First-principles data

Compound, Symmetry, Case, Functional, Remark, Result, experiment
w-boron nitride, P6_3mc, "(11-20) surface plane, 3.8 Å film", HSE06@PBE, -, conduction band minimum below the vacuum level 3.51 eV, "BN (cubic, F-43m): electron affinity = -0.3 eV"
silicon(IV) oxide (SiO2), -, "(100) thin film, about 8 Å thick, with Se for the outermost O", HSE06, -, IP 6.53 eV, -
Hf1 N8 Pb2 Si3, C2, -, PET-MAD-S 1.6 (machine-learned potential), doubtful: the cell and its end members may not have kept one structure, ΔH_mix relative to Pb3Si3N8 (C2) and Hf3Si3N8 (C2) -19.63 meV per atom, -
Au1 Cu1 Sn2, P-3m1, "(11-20) surface plane, 6.3 Å film", PBEsol, -, mean nearest-neighbor separation 2.648 angstrom; extent of the slab's atomic coordinates along the surface normal 4.214 angstrom; shortest interatomic distance 2.615 angstrom, -
C5 Hf3 Ta5, Cm, -, MACE-MPA-0 (machine-learned potential), -, incompressibility 226 GPa, -
Ir1 Mn1, P4/mmm, -, BLYP, -, net magnetic moment μ 0.52 μB/atom, -
Al1 In1 Mg1 S4, Imma, -, PBE, -, V/N 21.1 Å³/atom, -
Al6As2PSb3, P31m, -, PET-MAD-S 1.6 (machine-learned potential), -, incompressibility 60 GPa, -
Hf2 S3 Se1, -, nanosheet, r²SCAN, -, IP 6.37 eV, -
3R delafossite CuYO2, -, "Cd-on-Cu substitution, 14.3% Cd", PBE, "doubtful: the moment doesn't fit the electron count, so bands are partly filled on this k-mesh", calculated maximum gap around the Fermi energy 1.376 eV; calculated HOMO-LUMO gap 0.000 eV, undoped CuYO2 (phase not stated): optical gap = 3.5 eV
Al2 As3 Ga2 P1, Fmm2, -, PET-MAD-S 1.6 (machine-learned potential), -, V/N 22.2 Å³/atom, -
Al1 Ga1 S3, R3c, "neutral missing Ga atom, 40-atom cell", PBEsol, "doubtful: the moment doesn't fit the electron count, so bands are partly filled on this k-mesh", net magnetic moment of the simulation cell (spin only) 0.805 μ_B; maximum site-projected spin moment 0.075 μ_B, -
Fe5Co2, C2/m, "(110) surface, 7.7 Å film", PBEsol, -, net magnetic moment μ 2.40 μB/atom, -
CoWP, Pnma, "(001) surface, 10.0 Å film", revPBE, doubtful: it includes the strain energy of another functional's geometry, surface energy σ 2.37 J/m2, -
dilithium telluride (Li2Te), -, "(111) thin film, about 11 Å thick, with Cu for the outermost Li", PBE, -, calculated energy gap 0.92 eV, -
Ga2SeS, -, sheet, HSE06@PBE, doubtful, IP 6.40 eV, -
Ge2 Si1 Sn1, Pmm2, -, PBE, -, density of electronic states g(E) within roughly 0.4 eV on either side of the Fermi level 0.059 states/eV per atom; ΔH_mix relative to SnGe (Pmma) and SiGe (Pmma) 46.00 meV per atom, -
C3 Ta2 Ti1, I4/mmm, "(110) surface plane, 8.8 Å film", PBEsol, -, surface energy σ 1.79 J/m2, -
lanthanum lutetium oxide (LaLuO3), -, "(11-20) thin film, about 8 Å thick (on the ordered crystal's own axes), with Sc for the outermost La", SCAN, -, IP 5.19 eV, -
CdI2-type platinum(IV) selenide, -, "nanosheet, 2 layers", r²SCAN, -, IP 5.05 eV, -
C3 Hf1 Nb1 W2, R3m, -, PBE, -, density of electronic states g(E) within roughly 0.4 eV on either side of the Fermi level 0.287 states/eV per atom, -
Bi1 Ca2 P1 Sr1, P4/mmm, -, PBE, -, calculated energy gap 0.00 eV, -
Al4 Cu1 Ru1, R-3m, -, PBEsol, -, lattice parameter along the a axis 4.080 angstrom; unit-cell parameter c 20.27 angstrom, -
zinc-blende aluminium antimonide, -, -, HSE06, -, calculated energy gap 1.75 eV, "band gap = 1.6 eV (zincblende, 0 K)"
As1 Pt1 Sr1, P6_3/mmc, -, PW91, -, density of electronic states g(E) within roughly 0.4 eV on either side of the Fermi level 0.550 states/eV per atom, -
willemite-II trisilicon tetranitride, I-43d, "neutral missing N atom, 28-atom cell", PBE, -, net magnetic moment of the simulation cell (spin only) 1 μ_B; maximum site-projected spin moment 0.047 μ_B, -
Bi2 Cs1 K1 O6, Fm-3m, -, PBEsol, -, incompressibility 97 GPa, -
gallium monosulfide (GaS), -, "neutral Ga antisite on the S site in a sheet, 36-atom cell", r2SCAN+rVV10, -, maximum site-projected spin moment 0.176 μ_B, -
hafnium(IV) carbide (HfC), -, "(110) thin film, about 14 Å thick", LDA, doubtful, density of electronic states g(E) within roughly 0.2 eV on either side of the Fermi level 0.316 states/eV per atom, -
Al2 Cu1 Ni1 Pt1, P3m1, "(11-20) surface plane, 6.1 Å film", PBEsol, -, mean nearest-neighbor separation 2.431 angstrom; extent of the slab's atomic coordinates along the surface normal 4.122 angstrom; shortest interatomic distance 2.344 angstrom, -
Si5 Sn1, I-4m2, -, rSCAN, doubtful: it includes the strain energy of another functional's geometry, formation enthalpy 0.11 eV/atom, -
K4NaCl5, R-3m, "(11-20) surface, 8.8 Å film", PBE, -, conduction band minimum below the vacuum level 1.58 eV, -